Calculated properties

With DFT-PBEsol, we obtain for anatase TiO2 with 2 Zn for Ti and 4 Sb for Ti in 12 formula units (lowest arrangement found, stress-free, space group Cc, the ideal anatase cell's axes a ≤ b) (remark: not checked against measurements; includes local shifts around the defects) an average Ti polar off-centering along a of 0.000 Å, a polar displacement parallel to b averaged over titanium sites of 0.002 Å, a mean polar off-centring of titanium along the c axis of 0.014 Å and an ionic polarisation using formal charges of 2.0 μC/cm².
With DFT (LDA), we obtain for a perovskite cell of 8 CaTiO₃ units with co-substitution of 2 Ca by Nd and 2 Ti by Al (one quasi-random atomic arrangement, vanishing stress tensor, symmetry Pm, pseudo-cubic axes a, b, c from shortest to longest) (remark: not checked against measurements; the perovskite cell's tilts and polarity may come from its cation order; includes local shifts around the defects) an average Ti polar off-centering along a of 0.000 Å, a polar displacement parallel to b averaged over titanium sites of 0.019 Å and a mean polar off-centring of titanium along the c axis of 0.003 Å.
Calculations on perovskite BaTiO3 with 2 Na for Ba and 2 Nb for Ti in 8 formula units (one quasi-random cell, stress-free, space group Cm, pseudocubic axes a ≤ b ≤ c) with DFT (LDA) (remark: not checked against measurements; includes local shifts around the defects) yield an average Ti polar off-centering along a of 0.050 Å, a polar displacement parallel to b averaged over titanium sites of 0.050 Å and a mean polar off-centring of titanium along the c axis of 0.140 Å.
With r²SCAN+rVV10, we obtain for perovskite SrTiO3 with 1 Bi for Sr and 1 Sc for Ti in 8 formula units (one quasi-random cell, stress-free, space group R3, pseudocubic axes a ≤ b ≤ c) (remark: not checked against measurements; omits the quantum motion that keeps real SrTiO3 non-polar; includes local shifts around the defects) an average Ti polar off-centering along a of 0.082 Å, a polar displacement parallel to b averaged over titanium sites of 0.082 Å and a mean polar off-centring of titanium along the c axis of 0.082 Å.